Computed values

LDA gives AgBO2 [C2/c] a bulk modulus of 112 GPa.
PBEsol gives PtNiCuAl3 [P3m1] a bulk modulus of 168 GPa.
EAM (force field) gives the Pt-Cu compound Pt5Cu4 [I4/mmm] a bulk modulus of 206 GPa.
PBEsol predicts that Fr2CsCuF6 (francium cesium copper fluoride) [Fm-3m] has a bulk modulus of 35 GPa.
MACE-MPA-0 (machine-learned potential) predicts that BaBiAsO6 [P312] has a bulk modulus of 81 GPa.
HSE06 predicts that BaSrZn2Si2 (barium strontium zinc silicide) [P-3m1] has a bulk modulus of 49 GPa.
SevenNet-l3i5 (machine-learned potential) gives V4GaGe (vanadium gallium germanide) [P4/mmm] a bulk modulus of 126 GPa.
PBEsol predicts that the Ir-In-Sn compound Ir2InSn [P4/mmm] has a bulk modulus of 199 GPa.